crystal  symmetry  system  functional  remark  result
SrCoRuO6  #149  (10-11) face, terminated by 2 O over Co  r2SCAN+U  -  work function 6.11 eV
hexagonal Y2O3  #164  (0001) face, terminated by O over Y, from the bulk band edges  r2SCAN meta-GGA  -  IP 6.44 eV
GaAlTe3  #9  Fe incorporated on the Ga sublattice  r2SCAN+rVV10 with HSE06 band edges  -  number of singly occupied orbitals in the 0 charge state 5; number of singly occupied orbitals in the -1 charge state 4
SrMgNiH4  #198  missing Sr atom  HSE06 hybrid DFT  further charges may be stable  (0/1-) defect level above the top of the valence band 0.82 eV; (0/1-) defect level below the bottom of the conduction band 1.98 eV; (1-/2-) defect level above the top of the valence band 1.30 eV; (1-/2-) defect level below the bottom of the conduction band 1.50 eV
BiScTe3  R3m  interstitial Te  r2SCAN+rVV10 with HSE06 band edges  further charges may be stable  zero-phonon line for electron capture in charge state +1 0.97 eV; relaxation energy for electron capture in charge state +1 0.20 eV; average phonon energy for electron capture in charge state +1 17 meV; lower-bound estimate of the Huang–Rhys parameter S for electron trapping in charge state +1 12.3; classical electron capture barrier ΔEb (initial charge +1) 0.73 eV; peak photon energy emitted if electron capture by the +1 charge state is radiative 0.77 eV
UO3  Pm-3m  interstitial Cu  r2SCAN with HSE06 band edges  further charges may be stable; The perfect crystal gains by a distortion that a defect or a carrier set off in another calculation, so it is probably unstable at 0 K, and these numbers are for the undistorted form  E_ZPL (hole capture, initial charge +1) 2.02 eV; E_rel (h⁺ capture at q = +1) 0.72 eV; mean phonon energy ħω for hole capture at q = +1 63 meV; classical hole capture barrier from the configuration coordinate diagram (initial charge +1) 0.59 eV; emission peak energy for radiative hole capture in charge state +1 1.30 eV; emission FWHM at 300 K for hole capture in charge state +1 0.55 eV
(Fe0.75In0.25)2O3  #167  random substitutional alloy  r2SCAN+U  -  E_mix 33.8 meV/atom; solid-solution interaction parameter W 0.450 eV per shared site; density 5.82 g/cm^3; relative excess volume V^E/V_Vegard 0.4 %
LuBiO3  #15  Zr incorporated on the Lu sublattice, site 4c at 0.25 0.25 0  r2SCAN with HSE06 band edges  -  number of singly occupied orbitals in the +1 charge state 0.00; number of singly occupied orbitals in the 0 charge state 1; number of singly occupied orbitals in the -1 charge state 0.00
BaNi4O8  R-3m  -  r2SCAN+U  -  heat of formation -1.25 eV atom⁻¹
TiO2(B)  C2/m  F on O's site, site 4i at 0.13 0 0.5, in the growth that favours it most  r2SCAN with HSE06 band edges  further charges may be stable  formation energy for EF in the middle of the band gap -1.44 eV
SrGa2O4  #4  Eu incorporated on the Sr sublattice, site 2a at 0.2 0 0.04  r2SCAN with HSE06 band edges  -  emission FWHM at 300 K for hole capture in charge state 0 0.52 eV
Mg2B24C  P-4n2  B vacancy, site 8i at 0.08 0.33 0.6  HSE06 hybrid DFT  -  (2-/3-) defect level above the top of the valence band 3.10 eV; (2-/3-) defect level below the bottom of the conduction band 0.29 eV
Ti4VRh3  #139  (0 0 1) face, terminated by half a layer of Rh over 2 Ti  r2SCAN meta-GGA  -  Rh surface-atom displacement along the outward normal, referenced to the slab center -0.29 Å
beta-Ga2O3  #12  Sn incorporated on the Ga sublattice adjacent to Ge incorporated on the Ga sublattice  r2SCAN meta-GGA  -  binding energy for (Ge(Ga)–Sn(Ga))[2+] formed from Ge(Ga)[1+] + Sn(Ga)[1+] (positive if bound) -0.37 eV
(Sb0.9375In0.0625)2S3  #62  random substitutional alloy  r2SCAN+rVV10  -  cell volume per atom 24.6 A^3/atom
4H-SiC  #186  Ba incorporated on the C sublattice, site 2b at 1/3 2/3 0.44  DD-RSH-CAM  further charges may be stable  E_ZPL (hole capture, initial charge +1) 2.00 eV; E_rel (h⁺ capture at q = +1) 0.19 eV; mean phonon energy ħω for hole capture at q = +1 79 meV; lower limit on the Huang–Rhys factor for hole capture by a center of charge +1 2.3; classical hole capture barrier from the configuration coordinate diagram (initial charge +1) 4.44 eV; emission peak energy for radiative hole capture in charge state +1 1.81 eV